Computed values

We ran ωB97M-V/SMD//B3LYP-D4 with no outer waters on aqueous [Pd(C10H12N2O8)]²⁻ (square planar, singlet, ligand bound by 2 amine N and 2 carboxyl O; ligand, in any protonation state: ethylenediaminetetraacetate) and found that its Wiberg bond index between Pd and the amine N of the ligand is 0.40, its smallest Wiberg index between palladium and a coordinated carboxyl oxygen is 0.30 and its largest Wiberg bond index between Pd and a carboxyl O of the ligand is 0.31.